Simulation summary

r2SCAN+rVV10 run on Sc(0001) on Sn-ended Zr2SnC(0001) (211 MAX structure) finished: separation between the metal and substrate slabs = 2.49 Å
r2SCAN+rVV10 run on Ir (111) deposited on polar orthorhombic hafnia-structured HfO₂ (110) finished: separation between the metal and substrate slabs = 2.09 Å
r2SCAN+rVV10 run on Pt₃Sn (111) deposited on ZrSiO₄ (100) finished: separation between the metal and substrate slabs = 2.00 Å
r2SCAN+rVV10 run on RuAl (110) deposited on ScPO₄ (100) finished: separation between the metal and substrate slabs = 2.15 Å